Simulation summary

Compound, Method, Remark, E_segr vs the same defect in bulk NiSi (<0 = bound) [eV]
diffusion of the pair of substitutional C and a vacancy on Si sites along the (011) twin boundary in MnP-type NiSi, r2SCAN, not checked against measurements, -0.72